| formula | space group | system | functional | calculated band-gap energy [eV] |
|---|---|---|---|---|
| NiHgC6N6 | Fm-3m | constrained to the NiZnC6N6 lattice | PBEsol | 2.35 |
| SnAt2 | P6_3mc | - | rev-vdW-DF2 | 0.99 |